DFT results

trigonal TaMoSi3C5 (P3m1, #156)
functional: MVS
computed VBM–CBM gap: 0.00 eV

ZnCdGe2As4 (P1)
functional: HSE06
computed VBM–CBM gap: 0.69 eV

MnCoFe2Ni2 (P2/m)
functional: RPA@PBEsol
remark: doubtful: it includes the strain energy of another functional's geometry
formation energy: 0.07 eV/atom

orthorhombic MgAsP (C222, #21), [001], [010] shear strain component = +1.5%
functional: PBEsol
computed VBM–CBM gap: 0.94 eV

tetragonal scandium dioxide (P4_2/mnm, #136)
functional: MACE-MPA-0 (machine-learned potential)
formation energy: -2.72 eV/atom

Ni3Si (Pm-3m), +2% biaxial strain in the (110) plane
functional: MS-PBEl
DOS within ~0.2 eV of EF: 0.572 states/eV per atom
⟨vF⟩: 1.602 10⁵ m/s
elastic strain energy: 11.76 meV atom⁻¹
average in-plane stress (tensile positive): 8.812 GPa

trigonal In3As2Sb (P31m, #157)
functional: PET-OMat-S+D3(BJ) (machine-learned potential)
elastic stiffness c44: 18.05 GPa
Hill-averaged Poisson ratio: 0.308
empirically predicted hardness HV: 3.330 GPa
vL (polycrystal): 3.783 km s⁻¹
polycrystalline transverse sound velocity: 1.992 km s⁻¹
θD^el: 211.8 K

tetragonal CaCrRh2 (P4/mmm, #123)
functional: r2SCAN+SOC
magnetic moment: 0.68 μ_B/atom